Calculated properties

Q: What does PBEsol on r²SCAN+rVV10 geometries give for a shorted metal/Al0.67Sc0.33N/metal structure ((0001)-oriented wurtzite film, Ru(0001) electrodes) (8 cation planes thick, ordered alloy with zigzag chains of the rarer cation, hcp Ru strained to fit the film, abrupt single-domain model, with 2/3 N added for each outermost cation at its top interface, polarized away from the top interface) (remark: not checked against measurements)?
A: The out-of-plane internal field E_int in the film (positive if parallel to the polarization) is -4.1 MV/cm.

Task: estimate the TASK on r²SCAN+rVV10 geometries result for a Pca2_1 Hf0.5Zr0.5O2(111) ferroelectric capacitor with Pt(111) electrodes under short-circuit boundary conditions (6 cation planes thick, ordered alloy, fcc Pt strained to fit the film, abrupt single-domain model, polarization counted from cubic fluorite, with 1/2 O added and 1/2 H added for each outermost cation at its top interface, polarized away from the top interface) (remark: not checked against measurements; an electrode reconstructed).
Answer: out-of-plane internal field E_int in the film (positive if parallel to the polarization) -4.5 MV/cm